HSE06 (partly with r²SCAN force constants) + T-matrix and Boltzmann transport gives a Li-for-Ga substitution (LiGa) in monoclinic gallium oxide (tetrahedrally coordinated Ga site, charge state -2, free-carrier scattering neglected, defect concentration 1 × 10²⁰ cm⁻³) (remark: the same calculation in r2SCAN missed its lab check on dopants that give free carriers; the defect's scattering is probably a little low; the change in the bonds probably reaches beyond the atoms calculated; the longest shear waves are probably too slow) a mean phonon-defect scattering rate (1 THz) of 0.37 ns⁻¹. rev-vdW-DF2//r²SCAN+rVV10 gives the reaction Hf* + 4 F* + 4 HI(g) → Hf vacancy + HfI4(g) + 4 HF(g) at a top Hf atom (originally bonded to 5 F and 1 O) on amorphous HfO2 with 6.7 F per nm² (1.19 nm² cell) (remark: r2SCAN+rVV10 missed its lab check on which materials etch; one patch of a glass that a learned potential made; the surface is metastable, as it has a lower form) an overall reaction energy per atom removed of 4.83 eV. r2SCAN gives a Zn atom (bonded to 4 O; 3.10 Å from the defect) at an O vacancy holding one H (charge +1; as H on metal; the missing O was bonded to 2 In and 2 Zn; nearest metals In at 2.1 Å, In at 2.3 Å, Zn at 2.5 Å, Zn at 3.1 Å and In at 3.7 Å) in a-In–Ga–Zn–O with cation ratio In:Ga:Zn = 2:1:2 (remark: such values missed their lab check; a learned potential made the glass) a quadrupole coupling C_Q of ⁶⁷Zn of 25.9 MHz and a field-gradient asymmetry η of 0.75. r2SCAN gives one H trapped in an O vacancy in amorphous InGaZnO4 (0 charge state, H–Zn bond lengths 1.71 Å and 1.76 Å, shortest H···O distance 2.82 Å) (remark: a learned potential made the glass) a Bader charge of H of -0.44 e. non-spin-polarized r²SCAN+rVV10//rev-vdW-DF2 in VASP gives the surface reaction Al(CH3)2F(ads) → Al(CH3)F(ads) + CH3(ads) on IrAl(110) (remark: the same calculation in rev-vdW-DF2 missed its lab check; these minima needn't be the lowest) a forward barrier from the local minimum just before the transition state of 0.183 eV and a reverse barrier from the local minimum just after the transition state of 0.292 eV. r²SCAN+rVV10 gives a lone Cu adatom on an Ir-doped Cu(100) surface (1/4 of top-layer sites substituted) (remark: this method missed its lab check on metal adatoms; the adatom is partly embedded, or the surface buckles under it; the added element's arrangement is assumed) an adsorption energy from the free atom (negative if bound) of -3.993 eV. transition-state theory on optB88-vdW//r²SCAN+rVV10 gives bis(ethylcyclopentadienyl)ruthenium adsorbed on a full inhibitor layer of acetylacetone (enol) (bound by Hacac → C5H7O2* + ½ H2; 2.5 per nm²), less one molecule per cell, on bare Ru(0001) (1.57 nm² cell) (remark: not checked against measurements; with estimated vibrations) a Arrhenius activation energy of molecular desorption (250 °C) of 1.10 eV, a log10 of the rate constant of molecular desorption in s⁻¹ (150 °C) of 5.2, a log10 of the rate constant of molecular desorption in s⁻¹ (250 °C) of 7.7 and a log10 of the rate constant of molecular desorption in s⁻¹ (350 °C) of 9.4. B2GP-PLYP-D3(BJ)//ωB97X-D3(BJ) gives the gas-phase ion-pair formation e⁻ + Hf(NMe2)(OMe) → Hf(NMe2)⁺ + OCH3⁻ + e⁻ (remark: not checked against measurements) a thermochemical threshold energy at 0 K of 9.57 eV. DLPNO-CCSD(T)/CBS//B3LYP-D4 plus ωB97M-V/SMD solvation with no outer waters and a literature proton hydration energy gives the ionization of [Rh(OH)3(H2O)3] in water to its conjugate base [Rh(OH)4(H2O)2]⁻ and H⁺ (remark: the same calculation in ωB97M-V/SMD missed its lab check; the method's mean absolute error on like measurements is 4.4 log units) a pKa at 25 °C of 12.3. HSE06 predicts that a vacant N site close to the coherent, pseudomorphic Al0.25Ga0.75N/GaN(0001) interface (Al0.25Ga0.75N side of interface 1, which is the Ga-polar (0001) face of GaN, 6.0 Å in, 1 Al + 3 Ga nearest neighbours) (remark: one site in one model; a metastable level; this method missed its lab check; includes rebonding) has a vertical level above valence band of GaN (charge +3 to +2) of 1.72 eV, a relaxation energy after the vertical transition (charge +3 to +2) of 0.99 eV, a vertical level above valence band of GaN (charge +2 to +3) of -0.23 eV, a relaxation energy after the vertical transition (charge +2 to +3) of 0.97 eV and a mass-weighted displacement ΔQ between the charge states (+3/+2) of 4.0 amu^½ Å. ωB97M-V without VV10//ωB97X-D3(BJ) gives gaseous SnHEt3 (name: triethylhydridotin) a dipole moment of 0.64 D. r2SCAN gives a Zn atom (bonded to 4 O; 3.67 Å from the defect) at an O vacancy holding one H (charge +1; as H on metal; the missing O was bonded to 1 In and 3 Zn; nearest metals Zn at 1.7 Å, In at 2.1 Å, Zn at 2.2 Å, Zn at 2.5 Å and Zn at 3.1 Å) in amorphous In-Zn oxide (In:Zn = 1:3) (remark: not checked against measurements; a learned potential made the glass; without the cell's charged background, about 0.2 eV higher per unit of positive charge; with the core hole its sign may differ) an initial-state Zn 1s binding-energy shift (relative to its element's mean in the defect-free film) of -0.08 eV and an initial-state Zn 1s binding-energy shift (relative to the same atom without the defect) of -0.09 eV. r²SCAN on r²SCAN+rVV10 geometries predicts that wurtzite GaN with Zn replacing Ga at the 180° domain wall on (10-10) (IDB*-type inversion domain wall (zigzag), defect in the -1 charge state, areal defect density 1/99 Å⁻²) (remark: not checked against measurements; uncorrected for its images' field, which can attract the wall) has a binding energy to the wall (positive if they attract) of 0.061 eV and a size of its energy difference between the two domains of 0.000 eV. RPBE gives the fcc Al(111)/TiN(111)/fcc Al(111) junction with 7 atomic layers of N-terminated rock-salt TiN (ordered from bottom to top, strained by ≤ 3.7%, parallel close-packed rows, top and bottom leads aligned) (remark: the same calculation in r2SCAN missed its lab check; an idealized interface) a work of adhesion (between the TiN and the upper Al) of 3.75 J/m². rev-vdW-DF2 predicts that OSiO on Al/Sc-terminated Al3Sc(111) (remark: this method missed its lab check) has a formation energy (against H2O(g), SiH4(g) and H2(g)) of -3.28 eV. rev-vdW-DF2 predicts that CHCCH* → CHC* + CH* on Rh(111) (remark: this method missed its lab check) has an activation barrier from the adsorbed reactant of 1.24 eV.